compound & case & method & remark & isotropic HFCC (14N) of the atom with the largest spin population, charge state +1 [MHz] \\
\hline
an O vacancy with added NH near the interface of amorphous Al2O3 on amorphous InGaZnO4 & 0.4 Å into the amorphous Al2O3 from interface 2 & HSE & one site in one model; the passivant doesn't stay bonded at the defect; this method missed its lab check & 20.1 \\